1. 3C-SiC (F-43m) containing 1.5×10²¹ cm⁻³ of substitutional O_C (3.12% of the C sublattice), ordered doping, neutral 3m-symmetry centers, lattice parameters constrained to undoped r2SCAN values, excluding spin-orbit coupling: r2SCAN (remark: not checked against measurements; another form is close in energy, and other methods may prefer it) number of free electrons per dopant atom 2